Simulation summary

Q: What does r²SCAN give for InAuPd<sub>4</sub> (C2/m, no. 12) (12 GPa)?
A: The electronic density of states near the Fermi level (within about 0.2 eV) is 0.385 states/eV per atom.

Task: estimate the HSE result for MgAu<sub>2</sub>SrGe (Imm2, no. 44).
Answer: electronic density of states near the Fermi level (within about 0.2 eV) 0.398 states/eV per atom

Task: estimate the GGA-PBEsol result for Al<sub>3</sub>AgMg<sub>3</sub>Ge<sub>2</sub> (P-62m, no. 189).
Answer: electronic density of states near the Fermi level (within about 0.2 eV) 0.311 states/eV per atom, isotropic shear modulus μ (Hill approximation) 37.30 GPa, Young's modulus E in the Hill approximation 95.41 GPa, elastic stiffness c11 129.9 GPa, elastic stiffness c12 51.82 GPa and elastic stiffness c13 36.69 GPa

Task: estimate the WC result for Ga<sub>3</sub>Pd<sub>2</sub>Ca (P6/mmm, no. 191).
Answer: electronic density of states near the Fermi level (within about 0.2 eV) 0.487 states/eV per atom

Q: What does r²SCAN give for PtBaSb<sub>2</sub> (P2/m, no. 10)?
A: The electronic density of states near the Fermi level (within about 0.2 eV) is 0.134 states/eV per atom, the direction-averaged Drude plasma frequency is 2.277 eV and the ρ<sub>0λ</sub> averaged over transport directions is 69.52 10⁻¹⁶ Ω m².

Q: What does OFR2 give for sodium ozonide (P2<sub>1</sub>, no. 4) (under uniaxial strain of -0.5% in the [001] direction)?
A: The electronic density of states near the Fermi level (within about 0.2 eV) is 1.150 states/eV per atom.

Task: estimate the GGA-PBEsol result for AlGa<sub>3</sub>P<sub>2</sub>Sb<sub>2</sub> (P3m1, no. 156) (under uniaxial strain of +1% in the [11-20] direction).
Answer: electronic density of states near the Fermi level (within about 0.2 eV) 0.050 states/eV per atom, strain-induced change in total energy 0.683 meV per atom and tension-positive uniaxial stress 0.896 GPa

Q: What does r2SCAN+rVV10 give for CoCuP (F-43m, no. 216) (remark: doubtful: a missing or small moment may come from starting with too little spin, or none)?
A: The electronic density of states near the Fermi level (within about 0.2 eV) is 0.766 states/eV per atom and the average Fermi velocity is 4.702 10⁵ m/s.

Q: What does r2SCAN+SOC give for Bi<sub>5</sub>Ga<sub>2</sub>In<sub>3</sub> (R3m, no. 160) (fixed In<sub>3</sub>Ga<sub>2</sub>Sb<sub>5</sub> cell)?
A: The electronic density of states near the Fermi level (within about 0.2 eV) is 0.084 states/eV per atom.

Task: estimate the GGA-PBEsol result for Y3NiLi2Al3 (P-62m).
Answer: electronic density of states near the Fermi level (within about 0.2 eV) 0.933 states/eV per atom, spin polarization P close to the Fermi level -4.67 %, isotropic shear modulus μ (Hill approximation) 32.22 GPa, Young's modulus E in the Hill approximation 81.49 GPa, elastic stiffness c11 89.35 GPa and elastic stiffness c12 33.11 GPa

Q: What does r2SCAN+SOC give for Zn<sub>2</sub>PtMg<sub>3</sub> (P4/mmm, no. 123)?
A: The electronic density of states near the Fermi level (within about 0.2 eV) is 0.266 states/eV per atom.

Q: What does r²SCAN give for CrTiNa<sub>2</sub>Te<sub>4</sub> (P2/m, no. 10) (remark: doubtful)?
A: The electronic density of states near the Fermi level (within about 0.2 eV) is 0.226 states/eV per atom.

Task: estimate the r²SCAN result for L12 Pd<sub>3</sub>Cr (Pm-3m, no. 221) ([110], [001] shear strain component = +4.5%) (remark: not the ground state).
Answer: electronic density of states near the Fermi level (within about 0.2 eV) 1.339 states/eV per atom, average Fermi velocity 2.716 10⁵ m/s, spin polarization P close to the Fermi level 50.09 %, largest atomic spin magnetic moment 3.433 μB, strain-induced change in total energy 7.798 meV per atom and σ<sub>shear</sub> 3.812 GPa

Task: estimate the LDA result for Al<sub>3</sub>InN<sub>2</sub>As<sub>2</sub> (P3m1, no. 156).
Answer: electronic density of states near the Fermi level (within about 0.2 eV) 0.107 states/eV per atom

Q: What does WC give for MoHf<sub>3</sub>N (Pm-3m, no. 221)?
A: The electronic density of states near the Fermi level (within about 0.2 eV) is 0.583 states/eV per atom.

Task: estimate the GGA-PBEsol result for Ti<sub>2</sub>WSiC<sub>4</sub> (P3m1, no. 156).
Answer: electronic density of states near the Fermi level (within about 0.2 eV) 0.322 states/eV per atom, isotropic shear modulus μ (Hill approximation) 59.13 GPa, Young's modulus E in the Hill approximation 161.5 GPa, elastic stiffness c11 297.7 GPa, elastic stiffness c12 151.8 GPa and elastic stiffness c13 151.2 GPa

Task: estimate the LDA result for AlWTaTi (Pmmm, no. 47).
Answer: electronic density of states near the Fermi level (within about 0.2 eV) 0.817 states/eV per atom and average Fermi velocity 3.432 10⁵ m/s

Q: What does HSE give for TiNbC (Pmmn, no. 59)?
A: The electronic density of states near the Fermi level (within about 0.2 eV) is 0.474 states/eV per atom.

Q: What does r²SCAN give for Au<sub>2</sub>SiSb (R-3m, no. 166) (fixed Au<sub>2</sub>GeSb cell)?
A: The electronic density of states near the Fermi level (within about 0.2 eV) is 0.409 states/eV per atom, the average Fermi velocity is 10.67 10⁵ m/s, the direction-averaged Drude plasma frequency is 8.410 eV, the ω<sub>p</sub> (basal plane) is 8.678 eV, the ω<sub>p</sub> ∥ c is 7.846 eV and the ρ<sub>0λ</sub> averaged over transport directions is 8.657 10⁻¹⁶ Ω m².

Task: estimate the optB88-vdW result for GeSbTe3 (R3m) (-2.4% uniaxial strain along [1-100]).
Answer: electronic density of states near the Fermi level (within about 0.2 eV) 0.558 states/eV per atom, strain-induced change in total energy 2.027 meV per atom and tension-positive uniaxial stress -0.615 GPa

Q: What does AM05+SOC give for MgNiO2 (I41/amd) (remark: not the ground state)?
A: The electronic density of states near the Fermi level (within about 0.2 eV) is 0.424 states/eV per atom, the largest atomic spin magnetic moment is 1.162 μB and the maximum absolute site-resolved orbital moment m<sub>orb</sub> is 0.109 μB.

Q: What does r2SCAN+SOC give for CdRb<sub>2</sub>F<sub>6</sub> (Fm-3m, no. 225) (remark: doubtful: a missing or small moment may come from starting with too little spin, or none)?
A: The electronic density of states near the Fermi level (within about 0.2 eV) is 0.979 states/eV per atom.

Task: estimate the LDA result for Al<sub>4</sub>Cu<sub>3</sub>Ru (Cmmm, no. 65).
Answer: electronic density of states near the Fermi level (within about 0.2 eV) 0.332 states/eV per atom

Task: estimate the WC result for AgPt<sub>7</sub> (Fm-3m, no. 225) (remark: doubtful).
Answer: electronic density of states near the Fermi level (within about 0.2 eV) 1.347 states/eV per atom

Task: estimate the HISS result for InRe (P6/mmm, no. 191) (fixed MnIn cell).
Answer: electronic density of states near the Fermi level (within about 0.2 eV) 0.362 states/eV per atom

Q: What does AM05 give for ZrTe (P-6m2)?
A: The electronic density of states near the Fermi level (within about 0.2 eV) is 0.166 states/eV per atom and the average Fermi velocity is 2.750 10⁵ m/s.

Q: What does GGA-PBEsol give for ZrZnSn2 (P4/mmm) (at 1.5 GPa)?
A: The electronic density of states near the Fermi level (within about 0.2 eV) is 0.548 states/eV per atom and the average Fermi velocity is 6.619 10⁵ m/s.

Q: What does r²SCAN give for Al<sub>2</sub>Zn<sub>2</sub>MgCa (P-3m1, no. 164)?
A: The electronic density of states near the Fermi level (within about 0.2 eV) is 0.335 states/eV per atom, the direction-averaged Drude plasma frequency is 5.177 eV, the ω<sub>p</sub> (basal plane) is 5.252 eV, the ω<sub>p</sub> ∥ c is 5.025 eV, the ρ<sub>0λ</sub> averaged over transport directions is 16.13 10⁻¹⁶ Ω m² and the basal-plane ρλ is 15.33 10⁻¹⁶ Ω m².

Q: What does HSE12s give for CrNb<sub>6</sub> (C2/m, no. 12) (under uniaxial strain of -0.5% in the [100] direction)?
A: The electronic density of states near the Fermi level (within about 0.2 eV) is 0.915 states/eV per atom, the strain-induced change in total energy is 0.255 meV per atom and the tension-positive uniaxial stress is -0.744 GPa.

Q: What does r²SCAN give for Ga<sub>2</sub>Co<sub>2</sub>LaB (P4/mmm, no. 123) ([100], [001] shear strain component = +1.12%)?
A: The electronic density of states near the Fermi level (within about 0.2 eV) is 0.406 states/eV per atom, the spin polarization P close to the Fermi level is 41.31 %, the largest atomic spin magnetic moment is 0.916 μB, the strain-induced change in total energy is 0.524 meV per atom and the σ<sub>shear</sub> is 0.992 GPa.

Q: What does OFR2 give for TiVSi2 (Immm)?
A: The electronic density of states near the Fermi level (within about 0.2 eV) is 0.589 states/eV per atom and the average Fermi velocity is 4.352 10⁵ m/s.

Q: What does BLYP give for Ni<sub>2</sub>FeMn<sub>3</sub> (P4/mmm, no. 123) (remark: doubtful: the cells may be in different spin or electronic states, so their differences needn't come from the stated change)?
A: The electronic density of states near the Fermi level (within about 0.2 eV) is 0.996 states/eV per atom, the spin polarization P close to the Fermi level is -18.64 % and the largest atomic spin magnetic moment is 3.488 μB.